[HSE06+D3] Bi3O6Y (R3m): volume = 16.6 Å³/atom
[DFT-r2SCAN] CuHf3Na5O18Te3 (P-1): volume = 13.4 Å³/atom
[DFT-r2SCAN] CdCu4Sc (F-43m): volume = 14.2 Å³/atom
[DFT-HSE06] Rb2Na4MgSc4HfO12 (Pmma): volume = 12.6 Å³/atom
[DFT-r2SCAN] C4HfNb2Ti (P2/m): volume = 11.3 Å³/atom
[DFT-r2SCAN] TiMoGa2Ge2 (F222): volume = 15.4 Å³/atom
[DFT-r2SCAN] BiNbO5 (P2_1/c): volume = 12.7 Å³/atom
[r2SCAN+U] Cl7RhTi (Pnnn): volume = 27.1 Å³/atom